Calculated properties

1. NbW3 (space group P4/mmm): SOGGA Debye temperature from elastic constants 371.9 K
2. LiZnP (space group P4/nmm): PBEsol Debye temperature from elastic constants 362.5 K
3. In5GaP5Sb (space group Pmm2): PET-MAD-S 1.6 (machine-learned potential) Debye temperature from elastic constants 275.2 K
4. HfSnO4 (space group P2/c): PBEsol Debye temperature from elastic constants 358.8 K